With r2SCAN+rVV10, we obtain for a vacuum-separated Hf₀.₅Zr₀.₅O₂ (110) slab containing 8 cation planes and constructed from the non-centrosymmetric orthorhombic structure (space group Pca2_1) (polar axis c, Hf and Zr in alternate planes, 1×2 cell, bare) (remark: not checked against measurements; the k-mesh can miss a band edge) an ionisation energy (mean of both faces) of 5.84 eV, an electron affinity (mean of both faces) of 1.82 eV and a computed band gap (counting any surface states) of 4.02 eV.
Calculations on an isolated slab with 8 metal-atom layers built from bulk P21/c ZrO₂ in the (011) orientation (with 2 H2O taken up on each face per 38 Å² cell) with r2SCAN+rVV10 (remark: not checked against measurements; sensitive to the arrangement of H; the k-mesh can miss a band edge) yield an ionisation energy (mean of both faces) of 6.76 eV, an electron affinity (mean of both faces) of 2.48 eV and a computed band gap (counting any surface states) of 4.29 eV.
Calculations on a free-standing (10-10) film of 4 cation layers cut from hexagonal (P-3m1) La2O3 (indexed on a 3.9 × 3.9 × 6.1 Å cell, bare) with one-shot HSE06 on r2SCAN+rVV10 orbitals and geometries (remark: not checked against measurements; it may have no barrier to the lower form; only metastable; the k-mesh can miss a band edge) yield an ionisation energy (face with the higher vacuum level) of 5.68 eV, an ionisation energy (face with the lower vacuum level) of 5.65 eV, an electron affinity (face with the higher vacuum level) of 1.42 eV, an electron affinity (face with the lower vacuum level) of 1.39 eV and a computed band gap (counting any surface states) of 4.26 eV.
Calculations on a vacuum-separated HfO₂ (011) slab containing 8 cation planes and constructed from the non-centrosymmetric orthorhombic structure (space group Pca2_1) (polar axis c, with 2 H2O taken up on each face and 1 × (H⁺ taken off on the positive face and H⁺ added on the negative face) per 37 Å² cell) with one-shot HSE06 on r2SCAN+rVV10 orbitals and geometries (remark: not checked against measurements; sensitive to the arrangement of H; the k-mesh can miss a band edge) yield an ionisation energy (polarization's positive face) of 7.98 eV, an ionisation energy (polarization's negative face) of 6.60 eV, an electron affinity (polarization's positive face) of 2.15 eV, an electron affinity (polarization's negative face) of 0.77 eV and a computed band gap (counting any surface states) of 5.83 eV.